Computed values

Calculations on non-crystalline In$_2$O$_3$–WO$_3$–Ga$_2$O$_3$–Al$_2$O$_3$ (50 mol% In$_2$O$_3$, 33.3 mol% WO$_3$, 9.2 mol% Ga$_2$O$_3$, 7.5 mol% Al$_2$O$_3$) with DFT (r2SCAN) (remark: a learned potential made the glass) yield a static dielectric constant of 14.7.

Calculations on non-crystalline Si$_{30}$Te$_{55}$Se$_{15}$ (at.%) with r2SCAN+rVV10 (remark: a learned potential made the glass) yield a density of 4.270 g/cm³, a Young's modulus of 15.4 GPa, a mean coordination of 2.65, a mean bond length of 2.510 Å and a formation energy of -0.0649 eV/atom.

With r2SCAN with HSE06's shift, we obtain for non-crystalline In$_2$O$_3$–GeO$_2$ (66.7 mol% In$_2$O$_3$, 33.3 mol% GeO$_2$) (remark: a learned potential made the glass) a refractive index at 633 nm of 2.059.

Calculations on amorphous Sb33Ge31S36 with DFT (r2SCAN) (remark: a learned potential made the glass) yield a static dielectric constant of 25.3.

With r2SCAN with HSE06's shift, we obtain for non-crystalline HfO$_2$–SiO$_2$–BaO–TiO$_2$ (50 mol% HfO$_2$, 24 mol% SiO$_2$, 15 mol% BaO, 11 mol% TiO$_2$) (remark: a learned potential made the glass) a calculated Tauc gap of 4.46 eV and a refractive index at 633 nm of 1.892.

With DFT (r2SCAN), we obtain for non-crystalline Al$_{0.6}$Hf$_{0.4}$O$_{1.17}$N$_{0.35}$ (remark: a learned potential made the glass) a static dielectric constant of 13.3.

With DFT (r2SCAN), we obtain for amorphous Si45Se55 (remark: a learned potential made the glass) a static dielectric constant of 6.75.

Calculations on amorphous Si68P23Ge9 oxide with DFT (r2SCAN) (remark: a learned potential made the glass) yield a static dielectric constant of 4.36.